- aqueous [Cu(C5H5N)(H2O)2]⁺ ion, T-shaped, singlet, ligand bound by 1 ring N; ligand, in any protonation state: pyridine: ωB97M-V/SMD//B3LYP-D4 with 12 explicit outer waters net IAO charge on the outer-sphere waters 0.20 e
- amorphous InGaZnO4 (cooled at 3 K/ps), O atom (neighbours Ga at 1.93 Å (which has 4 O), Ga at 1.98 Å (5 O), Zn at 2.06 Å (4 O), In at 2.33 Å (6 O); 2.44 Å from the defect) at an O vacancy (charge 0; the missing O was bonded to 1 In, 1 Ga and 2 Zn; nearest metals Zn at 1.4 Å, Zn at 1.7 Å, In at 2.3 Å, Ga at 2.7 Å and Ga at 3.1 Å), 1 eV broadening, energy scale calibrated to ZnO's measured peak: r²SCAN with half a core hole (remark: such values missed their lab check; a learned potential made the glass; includes a lasting rearrangement of the glass) rising-edge energy at 0.25 Mb in the O K-edge absorption spectrum 532.22 eV, centre of gravity of the oxygen K-edge X-ray absorption spectrum over 528–548 eV 538.55 eV, energy of the 1st of 2 peaks in the oxygen K-edge X-ray absorption spectrum 534.4 eV, O K-edge absorption peak energy (2nd of 2 peaks) 538.5 eV
- low-cristobalite SiO2(101) with 4.9 single silanol groups per square nanometre, reaction O-GaEt2* + H2O → O-GaEt(OH)* + C2H6 (co-reactant's ligand exchange; following O-H* + GaEt3 → O-GaEt2* + C2H6; the grafted Ga is bonded to one O and one OH of the surface), lateral cell area of 1.63 nm²: RPBE//r²SCAN+rVV10 (remark: not checked against measurements) precursor-state adsorption energy before reaction (negative = bound) -0.58 eV, energy change on going from the separated reactants to the separated products -0.85 eV, energy change from the separated reactants to the separated products, at the energetically preferred site found -1.32 eV, E(adsorbed products) − E(separated reactants), before desorption -0.83 eV, desorption energy of the volatile product -0.02 eV
- hydroxylated α-Al2O3(0001) surface with 15.3 bridging OH groups per nm², Al atom (in C2H6AlO3; bonded to 2 C and O, and to 2 O of the surface) of the adsorbed product of the step O-AlMe2* + O3 → O-AlMe(CH2-OOOH)* (earlier: AlMe3 monomer binds at O-H and loses Me as CH4), adsorbate coverage of 0.73 per nm²: PBEsol ΔSCF on r²SCAN+rVV10 geometries (remark: not checked against measurements; the product may have lower forms) Al 2p3/2 chemical shift referenced to Al bonded to 3 C in trimethylaluminum (TMA) vapor -2.18 eV
- elemental silicon (Si), substitutional Zn impurity complexed with a substitutional As impurity (ZnSi–AsSi), charge +1, spin 1, about C3v symmetry, nucleus: Zn with 3 Si at 2.43 to 2.44 Å and 1 As at 2.44 Å, part of the defect and with the most spin: DD-PBE0 on HSE06 geometries (remark: the ground state is unsure; probably depends on the cell's size) ⁶⁷Zn quadrupolar coupling constant C_Q -1.29 MHz, Voronoi atomic spin population ρ 0.189 electrons
- isolated Cu adatom on Ti(0001) under 3% biaxial tensile strain: transition-state theory on r²SCAN+rVV10 with PBEsol's prefactor (remark: not checked against measurements; only a scale, as the barrier is under 3 kT) single-path hopping rate in the most favourable direction at 25 °C 1.7e+11 s⁻¹, single-path hopping rate in the most favourable direction at 100 °C 2.9e+11 s⁻¹, single-path hopping rate in the most favourable direction at 250 °C 5.1e+11 s⁻¹, single-path hopping rate in the most favourable direction at 400 °C 7e+11 s⁻¹
- sinoite (disilicon dinitride oxide), Mn incorporated on the Si sublattice (MnSi), charge-state-specific ground-state geometry: r2SCAN (remark: the supercell may bias an open shell's anisotropy; not checked against measurements) linear strain dependence of the formation energy under in-plane biaxial tension on (001), defect charge -1, Fermi level pinned at the valence band edge -180 meV/%, ∂E_form/∂ε for [100] uniaxial loading with free lateral relaxation, tensile strain positive, charge -1, Fermi energy at the VBM -81 meV/%
- amorphous indium-zinc oxide (1:3 In:Zn), O atom (bonded to 3 Zn; to 4 Zn without the defect; 1.72 Å from the defect) at interstitial H (charge +1; as a hydroxyl; nearest metals Zn at 2.5 Å, Zn at 2.5 Å, Zn at 2.5 Å, Zn at 2.6 Å and Zn at 2.7 Å): LAK on r²SCAN geometries (remark: such values missed their lab check; a learned potential made the glass) ¹⁷O QCC (C_Q) 3.06 MHz